Task: estimate the HSE06 on r2SCAN geometries result for an O atom (bonded to 2 Ga and 1 Zn at 1.84 to 1.98 Å) (the lower in coupling of 2 such) in InGaZnO4 (amorphous) (pristine structure from quench run 7) (remark: such values missed their lab check; a learned potential made the glass; the sign means little, as η is near 1).
Answer: ¹⁷O quadrupolar coupling constant C_Q 5.23 MHz